Crystal; Case; Functional; Remark; ⁷¹Ga QCC (C_Q) [MHz]
InGaZnO4 (amorphous, quench rate = 3 K/ps); "Ga atom (bonded to 5 O; to 6 O without the defect; 2.27 Å from the defect) at an O vacancy (charge +2; the missing O was bonded to 2 In and 2 Ga; nearest metals Ga at 2.0 Å, Ga at 2.3 Å, In at 2.5 Å, In at 2.5 Å and Ga at 3.0 Å)"; LAK on r²SCAN geometries; "such values missed their lab check; a learned potential made the glass"; 13.3